r2SCAN+rVV10 run on O4 Sr2 Tc1 in I4/mmm, No. 139 finished: incompressibility = 146 GPa
r2SCAN+rVV10 run on Nb2Cr2C3 in C2/m finished: mass per unit volume = 7.00 g/cm^3, energy above the convex hull of competing phases = 0 meV/atom, cohesive energy per atom = 6.71 eV atom⁻¹, electronic DOS g(E_F) = 0.30 per eV per atom
G0W0 with the Bethe-Salpeter equation (from r2SCAN) run on tetragonal scheelite BiVO₄ finished: energy of the lowest-lying direct excitonic state at the G₀W₀+BSE level = 3.26 eV, theoretical exciton binding energy included in the optical gap = 0.31 eV
DD-RSH-CAM with spin-orbit coupling run on B1 Li1 O3 Zn1 in Cc, No. 9 finished: offset of the lowest direct gap above the band gap calculated with DD-RSH-CAM = 0.30 eV
r²SCAN run on Ni2 Sc3 in R3̄, No. 148 finished: mass per unit volume = 4.65 g/cm^3, energy above the convex hull of competing phases = 36 meV/atom, cohesive energy per atom = 4.63 eV atom⁻¹, electronic DOS g(E_F) = 1.22 per eV per atom
r²SCAN run on Rh1 Sc3 Si3 in Pnma, No. 62 finished: average vacancy-set energy = 2.09 eV
LDA run on Ta11VN12 in R32 finished: volume = 10 Å³/atom
r²SCAN run on B4 Mo1 Sc1 in Immm, No. 71 finished: mass per unit volume = 5.59 g/cm^3, energy above the convex hull of competing phases = 35 meV/atom, cohesive energy per atom = 6.48 eV atom⁻¹, electronic DOS g(E_F) = 0.31 per eV per atom
PBEsol run on η-carbide-type Ti₃Zn₃O finished: modulus of rigidity (G) = 94 GPa, Young's modulus of elasticity = 233 GPa
r2SCAN+rVV10 run on In1 O4 Pa1 in I4₁/amd, No. 141 finished: formation enthalpy = -3.0 eV atom⁻¹
r²SCAN run on Au2SnO3 in P212121 finished: electron density-of-states effective mass = 2.56 mₑ, hole density-of-states effective mass = 2.37 mₑ, minimum interband spacing to the next-higher band over near-edge electron states = 0.00 eV, m*_e along the lightest axis = 0.55 mₑ, maximum directional electron effective mass = 5.32 mₑ, abs(E_c↑ − E_c↓) = 0.00 eV
r2SCAN+rVV10 run on Bi1 In1 in F4̄3m, No. 216 finished: theoretical E_gap = 0.0 eV
r2SCAN+rVV10 run on wurtzite-derived ZnSiN₂ (remark: no self-trapped carrier was found) finished: self-trapping energy for holes = 0.00 eV
r2SCAN+rVV10 run on 8H-ZnS in P6₃mc, No. 186 finished: modulus of rigidity (G) = 35 GPa, Young's modulus of elasticity = 92 GPa [experiment: ZnS (cubic, F-43m): shear modulus = 33 GPa (293 K, polycrystal average from single-crystal data); ZnS (phase not stated): Young's modulus = 74.5 GPa (FLIR grade)]
r²SCAN run on Ca1 Ga2 P2 in P6₃/mmc, No. 194, (202̄1) surface plane (remark: may be polar) finished: surface energy = 0.9 J/m2
r²SCAN run on C1 N2 V6 in P3̄1m, No. 162, (101̄0) surface plane finished: surface energy = 3.1 J/m2